Simulation summary

Compound & Symmetry & System & Theory & Remark & Enthalpy relative to the P-4m2 phase [meV per atom] \\
\hline
reidite (SiZrO4) & I41/a & at 3 GPa & PET-OMat-S (machine-learned potential) & - & -512.1 \\
AlTaO$_4$ (aluminum tantalate) & C2/c & pressure: 3 GPa & DFT (PBE) & doubtful: it includes the strain energy of another functional's geometry & -141.7 \\
M'-type lutetium tantalate & - & pressure: 5 GPa & DFT (r2SCAN) & - & -178.9 \\
ScTaO$_4$ (scandium tantalate) & P2/c & pressure: 10 GPa & DFT (LDA) & - & -24.19 \\